First-principles data

SrInP in P3m1, neutral In-site vacancy, 27-atom supercell, elemental reference states
functional: PBEsol
remark: doubtful
formation enthalpy: 1.28 eV

Cs2Sn2O3 in R-3m, neutral Sn vacancy, 28-atom cell, from the pure elements
functional: r2SCAN+rVV10
formation enthalpy: 4.45 eV